Simulation summary

HSE06 gives Pd₃Au₃In (space group R3̄m, No. 166) a calculated energy gap of 0.00 eV.

HSE06 gives La₄TiO₄Se₄ (space group C2/m, No. 12) a calculated energy gap of 1.48 eV.

HSE06 predicts that Ag₆Se₂ClF (space group R3, No. 146) has a calculated energy gap of 1.03 eV.

HSE06 gives ordered Rb₀.₅Na₀.₅CeS₂ (space group Imma, No. 74) a calculated energy gap of 2.48 eV.

HSE06 predicts that Pb4Cu(SO4)2(OH)6 (space group P-1) has a calculated energy gap of 4.35 eV.

HSE06 gives La₂Fe₃Ni (space group R3̄m, No. 166) a calculated energy gap of 0.00 eV.

HSE06 gives Ba₂AcNpO₆ (space group P2₁/c, No. 14) a calculated energy gap of 3.20 eV.

HSE06 predicts that K₂TiAt₆ (space group Fm3̄m, No. 225) has a calculated energy gap of 1.36 eV.

HSE06 predicts that Li₄Ca(BO₃)₂ (space group Pnnm, No. 58) has a calculated energy gap of 6.68 eV.

r2SCAN predicts that BaZr₃O₄F₆ (space group Fm3̄m, No. 225) has a calculated energy gap of 4.96 eV.

HSE06 predicts that K₄ScNp₃O₁₂ (space group Im3̄m, No. 229) has a calculated energy gap of 2.48 eV.

HSE06 gives BaPrTcN4 (space group P21/m) (remark: 4f levels left out) a calculated energy gap of 2.69 eV.

HSE06 gives InV2O6 (space group C2) a calculated energy gap of 1.97 eV.

r2SCAN gives HoScS₃ (space group Pnma, No. 62) (remark: 4f levels left out) a calculated energy gap of 2.10 eV.

HSE06 gives C₁₄H₁₄FeO₇ (space group P2₁, No. 4) a calculated energy gap of 4.62 eV.

HSE06 gives KAgNiCl₆ (space group P312, No. 149) a calculated energy gap of 1.39 eV.

r2SCAN predicts that Ba2Pd4Sb3P (space group P-4m2) has a calculated energy gap of 0.00 eV.

HSE06 predicts that Hg₂Co₂O₂(SO₄)₂·H₂O (space group Pbcm, No. 57) has a calculated energy gap of 3.34 eV.

HSE06 predicts that Sr₂Sc₂O₅ (space group P4/mmm, No. 123) has a calculated energy gap of 3.50 eV.

HSE06 gives Zn(OH)₂ (space group P2₁2₁2₁, No. 19) a calculated energy gap of 4.91 eV.

HSE06 gives MoTe₂ (space group Cmce, No. 64) a calculated energy gap of 1.34 eV. When MoTe2 (P63/mmc) is measured, the band gap is 1.0 eV (single crystal, resistivity versus temperature).

HSE06 predicts that PTeSe3 (space group P21/c) has a calculated energy gap of 1.44 eV.

r2SCAN predicts that CeNiRu₂B₂ (space group Cmmm, No. 65) has a calculated energy gap of 0.00 eV.

r2SCAN gives TmIrGe (space group Pnma) (remark: 4f levels left out) a calculated energy gap of 0.00 eV.

HSE06 predicts that MgGaAlTeSe₃ (space group P1, No. 1) has a calculated energy gap of 2.85 eV.

HSE06 predicts that Ta3WSe2S6 (space group Imm2) has a calculated energy gap of 0.00 eV.

r2SCAN+rVV10 gives RbInP₂Se₆ (space group P1̄, No. 2) a calculated energy gap of 1.65 eV.

HSE06 gives Ti₃Sn₅S₁₂ (space group Pm, No. 6) a calculated energy gap of 0.93 eV.

HSE06 predicts that Cu6MgS6 (space group R-3m) has a calculated energy gap of 0.00 eV.

HSE06 gives Fe₁₅O₁₆ (space group C2/m, No. 12) a calculated energy gap of 2.01 eV.

HSE06 gives La₂NbO₅ (space group Pnma, No. 62) a calculated energy gap of 0.00 eV.

HSE06 predicts that Ra₃Ir₂H₁₂ (space group P3̄m1, No. 164) has a calculated energy gap of 4.28 eV.